Hf$_{10}$VSnSb$_4$ [No. 5], antimony-site bismuth, 1-in-8 replacement by optB86b-vdW (remark: doubtful: it includes the strain energy of another functional's geometry) => substitution energy E$_{sub}$ 0.94 eV